* Ba4AsI5 in C2/m: r²SCAN (remark: without LO-TO splitting) maximum zone-center phonon frequency (no LO-TO splitting) 130 cm^-1